Calculated properties

1. Lu4FeCo3C4 (space group Pmmm), double counting: fixed, bands: r2scan, kelvin: 600: r2SCAN+DMFT at 600 K with a fixed double counting, paramagnetic E_g (DMFT, paramagnetic) 0.0 eV, largest long-lived local moment along one axis in paramagnetic DMFT 0.95 Bohr magnetons, max. local √⟨m_z²⟩ (DMFT) 1.90 Bohr magnetons
2. KCaGd2Y3O5Cl6 (space group Cm): DFT-HSE06 calculated lowest direct bandgap 1.11 eV, ρ_calc 3.74 g/cc, decomposition energy ΔE_d (compound minus competing phases) 50 meV atom⁻¹
3. Hf2TiO5 (space group C2/m): r2SCAN+U total magnetic moment per atom 0.00 μB per atom
4. Na8MgIn6TiS16 (space group P2/m): DFT-HSE06 total magnetic moment per atom 0.00 μB per atom
5. Fe9Ga7 (space group Cmmm), double counting: fixed, kelvin: 600: r2SCAN+DMFT at 600 K with a fixed double counting magnetic-ion share of the DMFT DOS at the gap edge where that share is smaller (0 if gapless or if a wide band sets the gap) 0.00 %
6. MnRuO4 (space group I41md): DFT-HSE06 HSE06 mean altermagnetic band splitting 0.135 eV
7. TeO2 (space group Pnma), (001) surface: r2SCAN+rVV10 ionization potential 6.76 eV
8. corundum-type dithulium trisulfide: DFT-r2SCAN (remark: 4f moments left out) total magnetic moment per atom 0.00 μB per atom
9. CaAu3BiF2 (space group P21/m): the learned potential PET-MAD, at its own relaxed structure and not DFT's mean atomic volume of the MLFF-optimized structure 18.75 Å³ per atom, MLIP formation energy (MLIP-relaxed structures) -1.769 eV/atom, ML-potential decomposition energy (negative if stable, all structures relaxed with the same potential) 57 meV atom⁻¹
10. MgSc4ON4 (space group I4/m): diffusion Monte Carlo on cohesion (with LDA's fixed nodes) DMC atomization energy per atom 6.16 eV/atom
11. ZnSn2Sb2 (space group C2): HSE06+D3 total magnetic moment per atom 0.00 μB per atom
12. strontium triarsenide (SrAs3) (space group C2/m): DFT-r2SCAN calculated E_gap 0.00 eV
13. PbMnO(BO3) (space group Pnma): r2SCAN+U+rVV10 ρ_calc 6.58 g/cc
14. W3Te4 (space group R-3), spin polarization neglected: r2SCAN+rVV10 ρ_calc 9.80 g/cc, energy of cohesion 5.08 eV/atom, Fermi-level density of states 0.328 per eV per atom
15. YHfSnN3 (space group P21/m): r2SCAN+rVV10 E_form -1.38 eV/atom
16. zinc monoxide (ZnO) (space group P6222): DFT-r2SCAN total magnetic moment per atom 0.00 μB per atom [measured: ZnO (P63mc): saturation moment per atom 0.0045 μB (298 K, defect-induced magnetism, 480 nm thick film, maximum versus thickness; bulk is diamagnetic, SQUID magnetometry)]